Computed values

- Au3CsRb2Te3 (R-3c): r2SCAN+rVV10 calculated bandgap 2.00 eV
- AuHfKTe3 (P21/m): r²SCAN calculated bandgap 0.28 eV
- B10Gd3Re2 (P2/m): GGA-PBE calculated bandgap 0.00 eV
- Ba2O6PdTe (Fm-3m): HSE06 calculated bandgap 1.25 eV